First-principles data

Sr(111) in contact with Ga2O3(100) (β-gallia type) by r2SCAN+rVV10 (remark: this method failed its lab check) → ideal work of separation (W_sep) 1.45 J/m^2, Young's contact angle 0 degrees